monoclinic Ba2Sn3O8 (100) surface in C2/m, atoms: as cut / G0W0 from r²SCAN, with the vacuum from r²SCAN / IP (G0W0): 3.51 eV / electron affinity χ at the G_0W_0 level: -0.92 eV
monoclinic Pb3(BO3)2 (001) surface in C2/m / band alignment in G0W0 (on r²SCAN's bands) / IP (G0W0): 6.43 eV / G0W0 electron affinity of the most stable surface: 2.06 eV
monoclinic ZnSO4·H2O (011) surface in C2/c / band alignment in G0W0 (on r²SCAN's bands) / IP (G0W0): 10.07 eV / G0W0 electron affinity of the most stable surface: 1.89 eV
orthorhombic TaSbO4 (010) surface in Pbcn / band alignment in G0W0 (on r²SCAN's bands) (remark: the crystal distorts in a learned potential) / IP (G0W0): 7.08 eV / G0W0 electron affinity of the most stable surface: 3.13 eV
Pr3TaO4I6 in P63/m, (10-10) surface / band alignment in G0W0 (on r²SCAN's bands) (remark: 4f levels left out) / IP (G0W0): 7.54 eV / G0W0 electron affinity of the most stable surface: 3.92 eV
thenardite-type cadmium orthosilicate (111) surface / band alignment in G0W0 (on r²SCAN's bands) / IP (G0W0): 6.93 eV / electron affinity χ at the G_0W_0 level: 3.08 eV / E_CBM − E(H⁺/H₂) at pH 7 (G0W0, vacuum energy scale): 0.94 eV / G0W0 driving force for oxygen evolution at pH 7: 1.67 eV / lesser of the water reduction and oxidation margins at pH 7 from G_0W_0 band edges of the most stable face: 0.94 eV
monoclinic BiWSbO6 (100) surface in C2 / band alignment in G0W0 (on r²SCAN's bands) (remark: a learned potential puts a cut that couldn't be used 0.12 J/m² lower) / IP (G0W0): 7.98 eV / electron affinity χ at the G_0W_0 level: 5.09 eV / G0W0 valence band offset (hole barrier) from GaAs at the most stable surface: 2.24 eV / G0W0 limiting barrier height from GaAs: -0.92 eV / conduction-band discontinuity ΔEC with respect to GaAs (one-shot GW, lowest-energy surface): -0.92 eV
orthorhombic K2AsP2 (111) surface in Fmmm / band alignment in G0W0 (on r²SCAN's bands) / IP (G0W0): 3.51 eV / electron affinity χ at the G_0W_0 level: 1.82 eV / G0W0 valence band offset (hole barrier) from InP at the most stable surface: -2.47 eV / G0W0 limiting barrier height from InP: -2.47 eV / conduction-band discontinuity ΔEC with respect to InP (one-shot GW, lowest-energy surface): 2.72 eV
cubic hafnium oxysulfide (111) surface in P213 / band alignment in G0W0 (on r²SCAN's bands) (remark: from the mean of two faces 0.7 eV apart) / IP (G0W0): 7.78 eV / G0W0 electron affinity of the most stable surface: 3.43 eV
orthorhombic BiSb3Te6 (001) surface in Pmc21 / band alignment in G0W0 (on r²SCAN's bands) (remark: from the mean of two unlike faces; the crystal distorts in a learned potential) / IP (G0W0): 5.33 eV / G0W0 electron affinity of the most stable surface: 4.41 eV
rhombohedral CdAl4Sb4S (11-20) surface in R3m / band alignment in G0W0 (on r²SCAN's bands) / IP (G0W0): 5.75 eV / G0W0 electron affinity of the most stable surface: 4.19 eV
orthorhombic K2CdSnO4 (010) surface in Pmn21 / band alignment in G0W0 (on r²SCAN's bands) / IP (G0W0): 5.56 eV / electron affinity χ at the G_0W_0 level: 1.71 eV
Sr3Sc2O6 in R-3c, (10-14) surface / band alignment in G0W0 (on r²SCAN's bands) (remark: about 1.2 eV more on a face of like energy) / IP (G0W0): 5.35 eV / electron affinity χ at the G_0W_0 level: -0.71 eV
orthorhombic InGa2AlO6 (120) surface in Pna21, atoms: as cut / G0W0 from r²SCAN, with the vacuum from r²SCAN / IP (G0W0): 8.47 eV / electron affinity χ at the G_0W_0 level: 3.49 eV
Sc2Ti2O7 in C2/m, (021) surface / band alignment in G0W0 (on r²SCAN's bands) / IP (G0W0): 8.51 eV / electron affinity χ at the G_0W_0 level: 2.52 eV
tetragonal CsBr2F (110) surface in P4/mmm / band alignment in G0W0 (on r²SCAN's bands) / IP (G0W0): 7.79 eV / electron affinity χ at the G_0W_0 level: 3.14 eV
monoclinic silver tantalate (001) surface in C2/m / band alignment in G0W0 (on r²SCAN's bands) (remark: about 1.4 eV more on a face of like energy) / IP (G0W0): 6.81 eV / electron affinity χ at the G_0W_0 level: 3.29 eV
rhombohedral Sc3InS6 (11-20) surface in R3 / band alignment in G0W0 (on r²SCAN's bands) (remark: a learned potential puts a cut that couldn't be used 0.38 J/m² lower) / IP (G0W0): 7.52 eV / G0W0 electron affinity of the most stable surface: 4.78 eV
chalcopyrite MgSnAs2 (110) surface / band alignment in G0W0 (on r²SCAN's bands) / IP (G0W0): 5.97 eV / G0W0 electron affinity of the most stable surface: 4.61 eV
InSeS in P21/c, (100) surface / band alignment in G0W0 (on r²SCAN's bands) / IP (G0W0): 6.42 eV / G0W0 electron affinity of the most stable surface: 4.76 eV
triclinic Al(SO4)F (100) surface in P-1 / band alignment in G0W0 (on r²SCAN's bands) / IP (G0W0): 13.06 eV / G0W0 electron affinity of the most stable surface: 2.22 eV
rhombohedral Zn5Se4S (01-120) surface in R3m / band alignment in G0W0 (on r²SCAN's bands) / IP (G0W0): 6.88 eV / G0W0 electron affinity of the most stable surface: 4.09 eV
MgSnO3 in Cmcm, (001) surface / band alignment in G0W0 (on r²SCAN's bands) (remark: from the mean of two faces 1.0 eV apart; about 0.5 eV more on a face of like energy; the crystal distorts in a learned potential) / IP (G0W0): 9.27 eV / G0W0 electron affinity of the most stable surface: 4.72 eV
orthorhombic samarium(III) telluride (013) surface in Pnma / band alignment in G0W0 (on r²SCAN's bands) (remark: 4f levels left out) / IP (G0W0): 5.20 eV / G0W0 electron affinity of the most stable surface: 4.51 eV
tetragonal MgHgS2 (001) surface in P-4m2 / band alignment in G0W0 (on r²SCAN's bands) / IP (G0W0): 7.12 eV / G0W0 electron affinity of the most stable surface: 4.67 eV
Ag2HgI2 in R-3m, (0001) surface, atoms: as cut / band alignment in G0W0 (on r²SCAN's bands) / IP (G0W0): 6.52 eV / electron affinity χ at the G_0W_0 level: 4.12 eV
rhombohedral YIn(BO3)2 (10-14) surface in R-3 / band alignment in G0W0 (on r²SCAN's bands) / IP (G0W0): 8.71 eV / electron affinity χ at the G_0W_0 level: 1.87 eV / E_CBM − E(H⁺/H₂) at pH 7 (G0W0, vacuum energy scale): 2.15 eV / G0W0 driving force for oxygen evolution at pH 7: 3.45 eV / lesser of the water reduction and oxidation margins at pH 7 from G_0W_0 band edges of the most stable face: 2.15 eV
tetragonal NaGaTe2 (110) surface in I4/mcm / band alignment in G0W0 (on r²SCAN's bands) (remark: about 1.6 eV more on a face of like energy) / IP (G0W0): 4.74 eV / electron affinity χ at the G_0W_0 level: 3.49 eV / G0W0 driving force for oxygen evolution at pH 7: -0.51 eV
orthorhombic BaTe2O6 (110) surface in Cmcm / band alignment in G0W0 (on r²SCAN's bands) / IP (G0W0): 7.20 eV / G0W0 electron affinity of the most stable surface: 3.09 eV
beta-gallium oxyhydroxide (100) surface / band alignment in G0W0 (on r²SCAN's bands) / IP (G0W0): 8.93 eV / electron affinity χ at the G_0W_0 level: 2.81 eV
Rb2PbO2 in P-1, (01-1) surface / band alignment in G0W0 (on r²SCAN's bands) / IP (G0W0): 4.33 eV / G0W0 electron affinity of the most stable surface: 0.84 eV
monoclinic InGa2P3 (010) surface in Cc / band alignment in G0W0 (on r²SCAN's bands) / IP (G0W0): 6.03 eV / G0W0 electron affinity of the most stable surface: 3.73 eV